Simulation summary

* clean (111) facet of Cu, HfCl4 adsorbed on a full inhibitor layer of butanoic acid (bound by nPrCOOH → C4H7O2* + ½ H2; 6.1 per nm²), 1.48 nm² cell: r²SCAN+rVV10 shortest Hf–H distance between the molecule and an inhibitor (Hf in the molecule, H in the inhibitor) 3.23 Å, precursor Hf height above the top non-hydrogen atom of the undisturbed layer 3.1 Å, Q_Bader(adsorbate) 0.01 e